formula; symmetry; case; functional; remark; result
CoGa3 intermetallic; P4_2/mnm; Si at infinite dilution; DFT (r2SCAN); it replaces Ga; "solution energy referenced to the solute chemical potential at saturation 0.69 eV; misfit volume ΔV -3.0 Å³ per solute atom"
bismuth vanadium oxide Bi4V2O11; P-1; vanadium self-interstitial; r²SCAN with HSE06 band edges; further charges may be stable; PL FWHM (300 K, hole capture, initial charge +4) 0.58 eV
hexagonal InGaO3; -; (10-11) surface, outermost layer half a plane of In, subsurface 2 O, from the bulk band edges; hybrid DFT (HSE06); -; conduction band minimum below the vacuum level 3.58 eV
yttrium gallium sulfide Y3GaS6; Cmc2_1; Y vacancy defect, site 8b at 0.18 0.4 0.09; hybrid DFT (HSE06); further charges may be stable; "transition level (+1/+3) above Ev 0.62 eV; transition level (+1/+3) below Ec 2.48 eV; transition level (−1/+1) above Ev 1.16 eV; transition level (−1/+1) below Ec 1.93 eV; transition level (−3/−1) above Ev 1.75 eV; transition level (−3/−1) below Ec 1.34 eV"
C5H8CuO5; P2_1/c; -; r²SCAN+rVV10; -; "computed 1L band gap 1.85 eV; computed monolayer minimum same-spin direct bandgap 1.86 eV"
BaS3 (barium trisulfide); P2_12_12; (001) surface, outermost layer S, subsurface S and BaS, from the bulk band edges; r²SCAN+rVV10; -; conduction band minimum below the vacuum level 4.47 eV
SnGeTe2; Pm; (010) surface, outermost layer half a plane of SnTe, subsurface GeTe, from the bulk band edges; r²SCAN+rVV10; -; ionization energy 4.15 eV
monoclinic Y2O3; C2/m; C on O's site, site 2a at 0 0 0; hybrid DFT (HSE06); -; "transition level (+3/+4) above Ev 2.32 eV; transition level (+3/+4) below Ec 3.28 eV; acceptor level (−1/0) above Ev 2.90 eV; acceptor level (−1/0) below Ec 2.71 eV; double acceptor level (−2/−1) above Ev 3.56 eV; double acceptor level (−2/−1) below Ec 2.05 eV"
Ba2Hf7O16; R-3; Ba and Hf on each other's sites, charge: 0; DFT (r2SCAN); -; E_f (close antisite pair) 3.49 eV
BaMnF4 (barium manganese fluoride); Cmc2_1; (100) surface, outermost layer half a plane of BaMnF4, subsurface BaMnF4; r²SCAN+U; -; atom-projected moment m of the Mn atoms closest to the surface 4.12 Bohr magnetons
SrAgTeF; P4/nmm; (101) surface, ending in Sr over AgF, from the bulk band edges; hybrid DFT (HSE06); -; ionization energy 3.67 eV
α-quartz SiO2; P3221; O vacancy; DFT (r2SCAN); at or just beyond a band edge in HSE06; double acceptor level (−2/−1) above Ev 7.24 eV
Ba(N3)2 (barium azide); P2_1/m; (101) surface, outermost layer 2 N, subsurface N, from the bulk band edges; DFT (r2SCAN); -; conduction band minimum below the vacuum level 2.63 eV
calcium nickel zinc silicide CaNiZnSi2; I-4m2; (001) surface, outermost layer half a plane of Ca, subsurface Si; DFT (r2SCAN); -; outward shift δz of outer Ca atoms with respect to mid-slab -0.25 angstrom
Pd2Ge0.238As0.762; P-62m; chemically disordered alloy; DFT (r2SCAN); -; "ΔE_mix -5.2 meV atom⁻¹; mixing enthalpy interaction parameter -0.086 eV per shared site; crystallographic density Dx 10.28 g/cm³; relative volume deviation from Vegard's law -0.2 %"
Y3CuGeSe7; P6_3; Ge vacancy defect, in the growth that favours it most; r²SCAN with HSE06 band edges; further charges may be stable; midgap formation energy 3.07 eV